Computed values

| compound | case | method | remark | result |
|---|---|---|---|---|
| monoclinic hafnium oxide | nearest-neighbor S_O–Sn_Hf pair, charge +1, spin 1/2, on the O site with 3 Hf at a mean 2.08 Å, about C1 symmetry, nucleus: S with 1 Sn at 2.33 Å, 2 O at 2.37 to 2.61 Å and 3 Hf at 2.48 to 2.88 Å, part of the defect and with the most spin | HSE06 | this charge is never the stable one; the isotropic part lacks core polarization | ³³S principal hyperfine coupling constant of smallest magnitude -21.9 MHz; ³³S principal hyperfine coupling constant of intermediate magnitude -23.4 MHz; largest-magnitude principal value of the ³³S hyperfine tensor 131 MHz |
| heterostructure of Al2O3 on 4H-SiC with (0001) substrate orientation | O atom (bonded to 3 Al at 1.75 to 1.94 Å; 3.4 Å from the defect's centre; 5.0 Å into the amorphous Al2O3 from the interface at the C face (000-1) of 4H-SiC) at an O vacancy (charge 0; 5.3 Å into the amorphous Al2O3 from the interface at the C face (000-1) of 4H-SiC) in a stack | HSE06 | one small model of the interface | ground-state IAO charge of O -0.90 e |
| amorphous GaSnZnO with metal composition Ga:Sn:Zn = 1:2:4 in atomic ratio | - | DD-PBE0 | a learned potential made the glass; not checked against measurements | ε∞ 3.63 |
| HCl adsorbed on the mixed aluminum/cobalt-terminated (110) face of CoAl already covered with 6.6 hydrogen atoms per square nanometer | 0.91 nm² surface supercell | optB88-vdW//rev-vdW-DF2 | the same calculation in rev-vdW-DF2 missed its lab check on clean surfaces | chemisorption or physisorption energy (negative if bound) -0.30 eV; E_ads − E_ads(clean surface), positive if weaker -0.02 eV |
| clean Mo(110) surface | band of the in-plane vibration of H bonded to three Mo (mixed with the up-and-down vibration of H bonded to three Mo; the lower in wavenumber of 2 such; one mode per cell) at the reacting site after the step AlHMe2 → AlMe2* + H*, 1.1 nm² supercell | PBEsol | not checked against measurements; the product may have lower forms | IR intensity per cell with the field normal to the surface 0.0 km/mol |
| GaN (gallium nitride) | nearest-neighbor F_N–Mn_Ga pair, q = +1, point group Cs | HSE06 at r2SCAN's lattice | - | interatomic distance d_F–Ga from the defect F, averaged over 3 adjacent Ga atoms 2.162 Å |
| Zn2SnO4 (P4122) with Zr on 3.12% of the Zn sites (7.7×10²⁰ cm⁻³) | periodic array of neutral dopants, site beside 6 O, at the undoped r2SCAN lattice, site symmetry 2, no spin-orbit coupling | r2SCAN | not checked against measurements; another form is close in energy, and other methods may prefer it | electron–dopant scattering potential (rms matrix element × cell volume) for states 0.63 Å⁻¹ apart and 1.11 eV from the band edge 54 eV Å³ |
| the reaction Ru(acac)2(CO)2* → Ru(acac)2(CO)* + CO* on Al/Ru-terminated RuAl(110) | acac: acetylacetonate | optB88-vdW//rev-vdW-DF2 | the same calculation in rev-vdW-DF2 missed its lab check | activation barrier relative to the adsorbed reactant 0.38 eV; TS energy vs. gas-phase reactant -2.63 eV |